BaLa2Ru (R-3m)
functional: r2SCAN
theoretical density: 5.38 g/cm³
energy relative to the most stable decomposition products: 85 meV atom⁻¹
atomization energy per atom: 4.20 eV per atom
total density of states (TDOS) at E_F: 0.56 per eV per atom

ScNbNi2Sn2 (I-42d)
functional: HSE06
K_HSE06: 133 GPa
shear modulus calculated with the HSE06 hybrid functional: 79 GPa
Young's modulus calculated with HSE06: 199 GPa

NaLi2In6(112) slab (Immm)
functional: r2SCAN
E_vac − E_F: 3.60 eV

Y16Hf4N21 (P1), without spin polarization
functional: r2SCAN
mean atomic volume: 14.1 Å3/atom

TiZn (Fd-3m)
functional: r2SCAN
minimum site-exchange energy of two unlike atoms: 1.00 eV

BaAl2Ti2O8 (P-3)
functional: r2SCAN
mean atomic volume: 16.4 Å3/atom

LaCrO4 (P21/c)
functional: r²SCAN+rVV10
maximum local moment m_max: 0.75 μB
saturation magnetisation μ_0M_s: 0.14 T
energy of the lowest non-ferromagnetic order relative to the ferromagnetic state: 2 meV per magnetic atom

Cs3AuGe4 (Pmmn)
functional: the study of doping limits (r²SCAN, against HSE06's band edges)
n-type Fermi-level limit below E_C: -0.40 eV

GaCrTeO6 (P42nm)
functional: HSE06
calculated minimum direct band gap: 3.70 eV
calculated SOC-corrected band gap: 3.55 eV

BaGd2Te4 (Pnma)
functional: r2SCAN
theoretical density: 6.23 g/cm³
energy relative to the most stable decomposition products: -32 meV atom⁻¹
atomization energy per atom: 4.56 eV per atom

ScIr5 (Cmmm)
functional: r2SCAN
magnetic moment per atom: 0.00 μ_B/atom

Ir2Si(001) slab (Pnma)
functional: r2SCAN
surface energy per unit area: 2.16 J/m2